DFT results

1. CeO2 in Fm-3m, fluorite-type structure, in shear on (001) along [110], other stresses relaxed: r2SCAN strain energy at 1.4% shear strain 0.4 meV atom⁻¹, strain energy at 3.5% shear strain 2.8 meV atom⁻¹, strain energy at 7% shear strain 11.1 meV atom⁻¹, strain energy at 10.5% shear strain 24.7 meV atom⁻¹, strain energy at 14% shear strain 43.3 meV atom⁻¹, strain energy at 17.5% shear strain 66.1 meV atom⁻¹
2. gas-phase RuH2(CO)2 fragmentation yielding RuH2(CO) and CO: r2SCAN-D4//ωB97X-D3(BJ) (remark: not checked against measurements) dissociation energy at 0 K 1.91 eV
3. h-BN-like AlN with 41.7% Cr substitution on the cation sublattice, layers constrained to be planar, stress-free, one quasi-random Al28Cr20N48 cell: HSE06 on r2SCAN+rVV10 geometries (remark: not checked against measurements; an electronic state is unsure) valence band top measured from that of the wurtzite phase, using anion alignment -0.55 eV, ΔEc relative to wurtzite (anion-aligned) 0.04 eV
4. the gas-phase ion-pair formation e⁻ + RhCp(CO)(OH2) → Rh(CO)(OH2)⁺ + Cp⁻ + e⁻: r2SCAN-D4//ωB97X-D3(BJ) (remark: not checked against measurements; a ground state's spin is unsure) thermodynamic energy threshold E_thr at 0 K 8.37 eV
5. three-coordinated Si dangling-bond site (all three neighbours O) near the interface of SiO2 on a Si(111) substrate, interface model 2, 1.2 Å into the amorphous SiO2 from interface 1, Fermi level at the VBM of Si, against H2 molecules: r2SCAN (remark: one site in one model; a nearby site is lower; a lower state of another sort isn't counted; not checked against measurements) formation energy in charge state -1, referenced to the H-passivated site 3.21 eV
6. the reaction Ti(Cp)* + H* → Ti* + CpH* on Si-terminated TiSi(210) (axes b < c < a): rev-vdW-DF2 (remark: this method puts whole depositions too far uphill) reaction energy relative to isolated adsorbed species, without coadsorbate interactions 2.18 eV
7. monoclinic (P21/c) Hf0.5Zr0.5O2, clamped to the polar phase's (001) plane at +2% biaxial strain, in its own lowest orientation, one quasi-random Hf16Zr16O64 cell: PBEsol (remark: not checked against measurements) orientationally averaged static dielectric constant, clamped cell 19.3, low-frequency clamped dielectric constant normal to the film, long and twofold axes in-plane 22.1, mean high-frequency relative permittivity 5.11, lowest principal static dielectric constant at constant strain 16.2, intermediate principal low-frequency dielectric constant at constant strain, ionic plus electronic 19.5, ε_max^S (static, largest principal value) 22.1
8. a shorted capacitor of polar (Pca21) Hf0.5Zr0.5O2 (001) between Ti-ended TiN(111) electrodes, 8 cation planes thick, ordered alloy, rock-salt TiN strained to fit the film, abrupt single-domain model, polarization counted from cubic fluorite, with 1/2 N added for each outermost cation at its top interface, polarized toward the top interface: r2SCAN+rVV10 (remark: not checked against measurements; a band edge is near the Fermi level in r2SCAN+rVV10, so carriers may spill into the film) fraction of the bulk out-of-plane polarization retained at the center of the film 89 %
9. amorphous In-Zn oxide (In:Zn = 1:2), O atom (bonded to 2 In and 2 Zn; to 2 In and 1 Zn without the defect; 1.76 Å from the defect) at interstitial H (charge -1; as a hydroxyl; nearest metals Zn at 2.4 Å, In at 2.4 Å, In at 2.8 Å, Zn at 3.0 Å and In at 3.0 Å): r2SCAN (remark: not checked against measurements; a learned potential made the glass; it may ionize in a larger cell; metals trap two of the electrons, and in HSE06 such forms are almost never as stable as charge +1; without the cell's charged background, about 0.2 eV higher per unit of positive charge; with the core hole its sign may differ) initial-state chemical shift of the O 1s binding energy from its mean in the defect-free film -0.49 eV, defect-induced initial-state shift in the O 1s binding energy of the same atom 0.13 eV
10. α-cristobalite SiO2(101) with 4.9 single silanols per nm², Zr atom (in C11H24N3Zr; bonded to 3 N and 5 C, and to O of the surface) of reacted ZrCp(NMe2)3 (turned into C11H24N3Zr (with H from the slab, on O)), coverage 0.61 per nm²: r2SCAN on r2SCAN+rVV10 geometries (remark: other products may be lower) ground-state Bader charge of Zr 2.37 e, Bader charge of Zr with the core hole (hole charge included) 2.27 e, change in adsorbate Bader electron population from the ground state to the core-hole state (overestimates electron transfer) 0.18
11. Co at the [-111] Σ13 (431) symmetric tilt grain boundary in fcc Cu, most stable site, one solute atom per 0.98 nm²: r2SCAN smallest Co-Cu spacing around the Co solute 2.44 angstrom, Bader charge of solute Co 0.25 e, μ_Hirshfeld(Co solute) 1.93 Bohr magnetons, Voronoi volume VV of solute Co 12.9 Å3
12. clean TiN(100) slab, intact adsorbed CoCp(CO)2, coverage 0.86 per nm²: r2SCAN on r2SCAN+rVV10 geometries (remark: partly dissociated, with a bond stretched by over 18%) adsorbate-modified work function 3.88 eV
13. ZrNiSb in Pnma, r2SCAN structure, axes b < a < c: PBEsol Sharvin conductance per unit area through the (001) plane 0.281 ×10¹⁵ S/m², Sharvin conductance per unit area through the (100) plane 0.426 ×10¹⁵ S/m², Sharvin conductance per unit area through the (010) plane 0.329 ×10¹⁵ S/m², Sharvin conductance per unit area through the (110) plane 0.344 ×10¹⁵ S/m², Sharvin conductance per unit area through the (101) plane 0.382 ×10¹⁵ S/m², Sharvin conductance per unit area through the (011) plane 0.322 ×10¹⁵ S/m²
14. Sc4BCl6 in Pbam, r2SCAN structure, axes c < a < b: LAK a-axis ρ₀λ figure of merit in the constant-mean-free-path approximation 255 ×10⁻¹⁶ Ω m², resistivity–mean free path product for transport along b, constant-λ approximation 239 ×10⁻¹⁶ Ω m², ρ₀λ product along c (constant mean free path approximation) 21.3 ×10⁻¹⁶ Ω m², ρ0λ from the directionally averaged conductivity in the constant-mean-free-path approximation 54.6 ×10⁻¹⁶ Ω m²
15. gas-phase dissociative electron attachment e⁻ + BCl3(OMe2) → BCl2(OMe2) + Cl⁻: B2GP-PLYP-D3(BJ)//ωB97X-D3(BJ) (remark: not checked against measurements) thermodynamic energy threshold E_thr at 0 K 1.36 eV
16. aqueous cleavage of the Si-N bond of SiF3-NHSiH3 (a cluster model of silicon nitride) by water (helped by acetic acid), 3 further explicit waters, etchant at 1 mol/L, an alternative to the lowest path found, associative path: PBE0-D3(BJ)/SMD//B3LYP-D4 (remark: this method missed its lab check; rough, as a constrained structure stands in for a saddle; ωB97M-V's Si-N barriers are far below those from measured etch rates) Gibbs free energy of activation ΔG‡ at 25 °C for the greatest climb from the reactants or any previously reached minimum 27.6 kJ/mol